Task: estimate the optB86b-vdW on r²SCAN geometries result for Os solute in cubic ZrC (Fm-3m, #225) (rich limits from the elemental reference phases or the onset of spontaneous vacancy formation, neglecting secondary compound phases) (remark: not checked against measurements).
Answer: equilibrium activation energy of diffusion as an interstitial, from its most stable site (Zr-rich) 5.82 eV and equilibrium activation energy of diffusion as an interstitial, from its most stable site (C-rich) 7.01 eV

Q: What does optB86b-vdW on r²SCAN geometries give for Mn solute in cubic W (Pm-3n, #223) (remark: the same calculation in r2SCAN missed its lab check)?
A: The equilibrium activation energy of diffusion as an interstitial, from its most stable site is 5.26 eV.

Q: What does RPBE on r²SCAN geometries give for Cd solute in cubic ZrN (Fm-3m, #225) (rich limits from the elemental reference phases or the onset of spontaneous vacancy formation, neglecting secondary compound phases) (remark: not checked against measurements)?
A: The equilibrium activation energy of diffusion as an interstitial, from its most stable site (Zr-rich) is 9.10 eV and the equilibrium activation energy of diffusion as an interstitial, from its most stable site (N-rich) is 11.07 eV.

Task: estimate the optB86b-vdW on r²SCAN geometries result for dissolved Be in TaN (P-62m) (rich limits set by the pure elements or spontaneous vacancies, ignoring other compounds) (remark: not checked against measurements; may not be converged with the cell's size; this route is in doubt).
Answer: equilibrium activation energy of diffusion as an interstitial, from its most stable site (Ta-rich) 3.53 eV and equilibrium activation energy of diffusion as an interstitial, from its most stable site (N-rich) 6.21 eV

Task: estimate the PBEsol on r²SCAN geometries result for Na solute in tetragonal IrO2 (P4_2/mnm, #136) (rich limits from the elemental reference phases or the onset of spontaneous vacancy formation, neglecting secondary compound phases) (remark: not checked against measurements).
Answer: equilibrium activation energy of diffusion as an interstitial, from its most stable site (Ir-rich) 1.93 eV and equilibrium activation energy of diffusion as an interstitial, from its most stable site (O-rich) 4.59 eV

Q: What does RPBE on r²SCAN geometries give for Ga solute in hexagonal VN (P-6m2, #187) (rich limits from the elemental reference phases or the onset of spontaneous vacancy formation, neglecting secondary compound phases) (remark: not checked against measurements)?
A: The equilibrium activation energy of diffusion as an interstitial, from its most stable site (V-rich) is 7.48 eV and the equilibrium activation energy of diffusion as an interstitial, from its most stable site (N-rich) is 9.43 eV.

Task: estimate the optB86b-vdW on r²SCAN geometries result for Ti solute in cubic RuSi (Pm-3m, #221) (rich limits from the elemental reference phases or the onset of spontaneous vacancy formation, neglecting secondary compound phases) (remark: not checked against measurements).
Answer: equilibrium activation energy of diffusion as an interstitial, from its most stable site (Ru-rich) 8.66 eV and equilibrium activation energy of diffusion as an interstitial, from its most stable site (Si-rich) 8.06 eV

Task: estimate the PBEsol on r²SCAN geometries result for dissolved Si in HfC (Fm-3m) (rich limits set by the pure elements or spontaneous vacancies, ignoring other compounds) (remark: not checked against measurements).
Answer: equilibrium activation energy of diffusion as an interstitial, from its most stable site (Hf-rich) 6.16 eV and equilibrium activation energy of diffusion as an interstitial, from its most stable site (C-rich) 4.94 eV

Q: What does r2SCAN give for Sn solute in trigonal Nb2N (P-31m, #162) (rich limits from the elemental reference phases or the onset of spontaneous vacancy formation, neglecting secondary compound phases) (remark: not checked against measurements; a lower, disordered structure isn't counted; this route is in doubt)?
A: The equilibrium activation energy of diffusion as an interstitial, from its most stable site (Nb-rich) is 6.04 eV and the equilibrium activation energy of diffusion as an interstitial, from its most stable site (N-rich) is 7.62 eV.

Task: estimate the optB86b-vdW on r²SCAN geometries result for La solute in cubic WN (Pm-3m, #221) (rich limits from the elemental reference phases or the onset of spontaneous vacancy formation, neglecting secondary compound phases) (remark: not checked against measurements; a lower resting form isn't counted; this route is in doubt).
Answer: equilibrium activation energy of diffusion as an interstitial, from its most stable site (W-rich) 5.57 eV and equilibrium activation energy of diffusion as an interstitial, from its most stable site (N-rich) 5.95 eV

Task: estimate the r2SCAN result for Li solute in trigonal V2N (P-31m, #162) (rich limits from the elemental reference phases or the onset of spontaneous vacancy formation, neglecting secondary compound phases) (remark: not checked against measurements).
Answer: equilibrium activation energy of diffusion as an interstitial, from its most stable site (V-rich) 3.59 eV and equilibrium activation energy of diffusion as an interstitial, from its most stable site (N-rich) 5.24 eV

Task: estimate the PBEsol on r²SCAN geometries result for dissolved Ir in ZrSi2 (Cmcm) (rich limits set by the pure elements or spontaneous vacancies, ignoring other compounds) (remark: not checked against measurements).
Answer: equilibrium activation energy of diffusion as an interstitial, from its most stable site (Zr-rich) 3.42 eV and equilibrium activation energy of diffusion as an interstitial, from its most stable site (Si-rich) 3.15 eV

Q: What does optB86b-vdW on r²SCAN geometries give for V solute in cubic TiN (Fm-3m, #225) (rich limits from the elemental reference phases or the onset of spontaneous vacancy formation, neglecting secondary compound phases) (remark: not checked against measurements)?
A: The equilibrium activation energy of diffusion as an interstitial, from its most stable site (Ti-rich) is 7.55 eV and the equilibrium activation energy of diffusion as an interstitial, from its most stable site (N-rich) is 10.06 eV.

Task: estimate the r2SCAN result for Pd solute in hexagonal Ti (P6_3/mmc, #194) (remark: this method missed its lab check; this route is in doubt).
Answer: equilibrium activation energy of diffusion as an interstitial, from its most stable site 2.42 eV

Task: estimate the r2SCAN result for Si solute in hexagonal MoP (P-6m2, #187) (rich limits from the elemental reference phases or the onset of spontaneous vacancy formation, neglecting secondary compound phases) (remark: not checked against measurements).
Answer: equilibrium activation energy of diffusion as an interstitial, from its most stable site (Mo-rich) 6.37 eV and equilibrium activation energy of diffusion as an interstitial, from its most stable site (P-rich) 4.96 eV

Task: estimate the RPBE on r²SCAN geometries result for Ru solute in orthorhombic TiSi (Pnma, #62) (rich limits from the elemental reference phases or the onset of spontaneous vacancy formation, neglecting secondary compound phases) (remark: not checked against measurements).
Answer: equilibrium activation energy of diffusion as an interstitial, from its most stable site (Ti-rich) 4.40 eV and equilibrium activation energy of diffusion as an interstitial, from its most stable site (Si-rich) 4.43 eV